tetragonal Pd$_3$NiAu$_2$ (P4/mmm), (110)-layered antiferromagnetic order by DFT (PBEsol) -> crystal density 14.56 g/cc, mean nearest-neighbour (NN) spacing 2.672 Å
monoclinic HfVPtS$_6$ (Cm) by r²SCAN+rVV10 -> crystal density 5.744 g/cc, mean nearest-neighbour (NN) spacing 2.386 Å, a-axis lattice constant 13.13 Å, unit cell dimension b 3.480 Å, c-axis lattice parameter 8.146 Å, β angle of the conventional unit cell 106.7 degrees
NiCo3Al4 (P4/mmm) by r2SCAN meta-GGA -> crystal density 6.275 g/cc, mean nearest-neighbour (NN) spacing 2.450 Å, a-axis lattice constant 2.818 Å, c-axis lattice parameter 11.44 Å, avg. NN distance at the Ni site (8 neighbors) 2.468 Å
HfZrSiO6 (I4mm) by r2SCAN meta-GGA -> crystal density 7.324 g/cc, mean nearest-neighbour (NN) spacing 2.107 Å, a-axis lattice constant 3.468 Å, c-axis lattice parameter 14.85 Å, avg. NN distance at the Si site (8 neighbors) 2.072 Å
monoclinic Ba$_2$Ag$_2$Bi$_2$Se$_3$S$_3$ (Pm) by r2SCAN meta-GGA -> crystal density 6.175 g/cc, mean nearest-neighbour (NN) spacing 2.810 Å, a-axis lattice constant 8.702 Å, unit cell dimension b 4.251 Å, c-axis lattice parameter 9.345 Å, β angle of the conventional unit cell 105.0 degrees
monoclinic C$_2$P$_2$O$_6$S$_2$ (C2/c), at 6 GPa by r²SCAN+D3(BJ) -> crystal density 2.725 g/cc, mean nearest-neighbour (NN) spacing 1.461 Å, d$_{avg}$ (P site to first-shell neighbours) 1.787 Å
monoclinic VSSe (Cm) by r²SCAN+D3(BJ) -> crystal density 4.752 g/cc, mean nearest-neighbour (NN) spacing 2.395 Å, a-axis lattice constant 12.51 Å, unit cell dimension b 3.248 Å, c-axis lattice parameter 5.613 Å, β angle of the conventional unit cell 96.94 degrees
orthorhombic Hg$_5$Se$_4$Te (Immm) by r2SCAN meta-GGA -> crystal density 9.715 g/cc, mean nearest-neighbour (NN) spacing 2.848 Å, a-axis lattice constant 4.079 Å, unit cell dimension b 5.892 Å, c-axis lattice parameter 20.57 Å, avg. NN distance at the Hg site (6 neighbors) 2.914 Å
orthorhombic Sr$_4$Al$_5$Sn (Amm2) by r2SCAN meta-GGA -> crystal density 3.253 g/cc, mean nearest-neighbour (NN) spacing 2.954 Å, a-axis lattice constant 4.527 Å, unit cell dimension b 4.822 Å, c-axis lattice parameter 28.25 Å, avg. NN distance at the Sn site (3 neighbors) 2.693 Å
tetragonal ZrMnRh$_2$ (P4/mmm) by DFT (PBEsol) -> crystal density 9.602 g/cc, mean nearest-neighbour (NN) spacing 2.727 Å, a-axis lattice constant 4.142 Å, c-axis lattice parameter 3.547 Å, avg. NN distance at the Zr site (12 neighbors) 2.794 Å
rhombohedral GeRhF$_6$ (R$\bar{3}$) by r2SCAN meta-GGA -> crystal density 4.915 g/cc, mean nearest-neighbour (NN) spacing 1.854 Å, a-axis lattice constant 4.971 Å, c-axis lattice parameter 13.71 Å, avg. NN distance at the Ge site (6 neighbors) 1.815 Å
monoclinic BeCd₂HgTe₄ (Cm) by HSE06 hybrid DFT -> crystal density 6.191 g/cc, mean nearest-neighbour (NN) spacing 2.643 Å, a-axis lattice constant 14.83 Å, unit cell dimension b 4.448 Å, c-axis lattice parameter 7.787 Å, β angle of the conventional unit cell 99.38 degrees
orthorhombic SrIrIn (Pnma) by r2SCAN meta-GGA -> crystal density 9.189 g/cc, mean nearest-neighbour (NN) spacing 2.906 Å, a-axis lattice constant 7.619 Å, unit cell dimension b 4.496 Å, c-axis lattice parameter 8.327 Å, avg. NN distance at the Ir site (9 neighbors) 3.031 Å
monoclinic Ca$_3$Al$_2$In$_4$ (C2/m) by DFT (PBEsol) -> crystal density 4.768 g/cc, mean nearest-neighbour (NN) spacing 2.898 Å, a-axis lattice constant 11.15 Å, unit cell dimension b 4.805 Å, c-axis lattice parameter 9.111 Å, β angle of the conventional unit cell 115.3 degrees
Pb4HgSeTe4 (I4/mmm) by r2SCAN meta-GGA -> crystal density 8.066 g/cc, mean nearest-neighbour (NN) spacing 2.959 Å, a-axis lattice constant 4.611 Å, c-axis lattice parameter 31.35 Å, avg. NN distance at the Hg site (6 neighbors) 3.120 Å
tetragonal InMoIr$_2$ (P4/mmm) by r2SCAN meta-GGA -> crystal density 15.69 g/cc, mean nearest-neighbour (NN) spacing 2.747 Å, a-axis lattice constant 2.870 Å, c-axis lattice parameter 7.648 Å, avg. NN distance at the In site (12 neighbors) 2.873 Å
tetragonal Al$_4$GaN$_5$ (I$\bar{4}$m2) by r2SCAN meta-GGA -> crystal density 3.877 g/cc, mean nearest-neighbour (NN) spacing 1.896 Å, a-axis lattice constant 3.110 Å, c-axis lattice parameter 21.94 Å, avg. NN distance at the Al site (4 neighbors) 1.893 Å
C12H16Cl2AgN4O8 (P-1) by r²SCAN+D3(BJ) -> crystal density 2.080 g/cc, mean nearest-neighbour (NN) spacing 1.208 Å, a-axis lattice constant 7.721 Å, unit cell dimension b 7.779 Å, c-axis lattice parameter 7.801 Å, avg. NN distance at the Ag site (4 neighbors) 2.189 Å
tetragonal LuCo$_2$Ga$_2$ (I4/mmm) by r2SCAN meta-GGA -> crystal density 9.334 g/cc, mean nearest-neighbour (NN) spacing 2.463 Å, a-axis lattice constant 3.996 Å, c-axis lattice parameter 9.632 Å, avg. NN distance at the Lu site (16 neighbors) 3.111 Å
orthorhombic Ba$_2$Pd$_2$Al (Fdd2) by DFT (PBEsol) -> crystal density 6.581 g/cc, mean nearest-neighbour (NN) spacing 2.824 Å, a-axis lattice constant 10.62 Å, unit cell dimension b 15.78 Å, avg. NN distance at the Ba site (15 neighbors) 3.595 Å
tetragonal PdAgZnAl (P4$_2$/mmc) by r2SCAN meta-GGA -> crystal density 8.584 g/cc, mean nearest-neighbour (NN) spacing 2.684 Å
tetragonal Sr$_2$Ca$_2$Sb$_2$Te (I4/mmm) by HSE06 hybrid DFT -> crystal density 3.824 g/cc, mean nearest-neighbour (NN) spacing 3.050 Å, a-axis lattice constant 5.600 Å, c-axis lattice parameter 17.35 Å, avg. NN distance at the Te site (4 neighbors) 2.800 Å
tetragonal Al$_7$N$_5$P$_2$ (I$\bar{4}$m2) by r2SCAN meta-GGA -> crystal density 2.993 g/cc, mean nearest-neighbour (NN) spacing 1.985 Å, a-axis lattice constant 3.320 Å, c-axis lattice parameter 32.31 Å, d$_{avg}$ (Al site to first-shell neighbours) 1.938 Å
Cu2ZnSiS3Te (Amm2), Cm order with 42% unlike pairs by DFT (PBEsol) -> crystal density 4.730 g/cc, mean nearest-neighbour (NN) spacing 2.267 Å, a-axis lattice constant 7.543 Å, unit cell dimension b 7.694 Å, c-axis lattice parameter 10.75 Å
trigonal NaCdInCl$_6$ (P312) by DFT (PBEsol) -> crystal density 3.336 g/cc, mean nearest-neighbour (NN) spacing 2.573 Å, a-axis lattice constant 6.581 Å, c-axis lattice parameter 6.142 Å, avg. NN distance at the Na site (6 neighbors) 2.852 Å
PtPd6Cd (P4/mmm) by r2SCAN meta-GGA -> crystal density 12.68 g/cc, mean nearest-neighbour (NN) spacing 2.779 Å, a-axis lattice constant 3.930 Å, c-axis lattice parameter 8.023 Å, avg. NN distance at the Cd site (12 neighbors) 2.816 Å
monoclinic Rh$_2$CuAl (P2/m) by r2SCAN meta-GGA -> crystal density 9.278 g/cc, mean nearest-neighbour (NN) spacing 2.578 Å, a-axis lattice constant 4.352 Å, unit cell dimension b 2.765 Å, c-axis lattice parameter 4.673 Å, β angle of the conventional unit cell 109.4 degrees
orthorhombic Ag$_2$In$_2$GaSn$_3$ (C222) by r2SCAN meta-GGA -> crystal density 7.758 g/cc
IrCo2PtAl4 (R-3m) by r2SCAN meta-GGA -> crystal density 9.871 g/cc, mean nearest-neighbour (NN) spacing 2.534 Å, a-axis lattice constant 4.176 Å, c-axis lattice parameter 20.49 Å, avg. NN distance at the Pt site (8 neighbors) 2.574 Å
tetragonal CuSO$_4$ (I$\bar{4}$) by r2SCAN meta-GGA -> crystal density 3.502 g/cc, mean nearest-neighbour (NN) spacing 1.554 Å, a-axis lattice constant 5.551 Å, c-axis lattice parameter 4.912 Å, avg. NN distance at the Cu site (4 neighbors) 1.938 Å; vs observed: CuSO4 (chalcocyanite, Pnma): density = 3.902 g/cm³ (synthetic, from X-ray cell)
orthorhombic Cd$_4$S$_3$Te (Cmmm) by r2SCAN meta-GGA -> crystal density 6.269 g/cc, mean nearest-neighbour (NN) spacing 2.769 Å, a-axis lattice constant 7.978 Å, unit cell dimension b 11.26 Å, c-axis lattice parameter 3.973 Å, avg. NN distance at the Cd site (6 neighbors) 2.816 Å
Ba2Os3O8 (C2/m) by r2SCAN meta-GGA -> crystal density 8.185 g/cc, mean nearest-neighbour (NN) spacing 2.085 Å, a-axis lattice constant 11.73 Å, unit cell dimension b 6.501 Å, c-axis lattice parameter 5.546 Å, β angle of the conventional unit cell 111.0 degrees